DFT results

r2SCAN+D3(BJ) predicts that a sheet of Hf2SSe3 (P2/m) (1 layer) has an E$_f$ of -1.55 eV per atom.